crystal, space group, system, method, remark, formation energy with Fermi level in mid gap [eV], most stable charge with Fermi level in mid gap [e], formation energy with Fermi level at valence band top (charge +1) [eV], formation energy with Fermi level at valence band top (charge 0) [eV], formation energy with Fermi level at valence band top (charge -1) [eV], formation energy with Fermi level at valence band top (charge -2) [eV]
InAl7N8, Cm, "potassium-on-aluminum substitution, ordered-alloy cell, site 2a, N coordination number 4, mean distance to these N atoms 1.91 Å, with elemental reference states as the atomic chemical potentials", DFT-HSE06, a lower state may be missing; not checked against measurements, 7.78, -2, 8.15, 9.02, 10.38, 12.32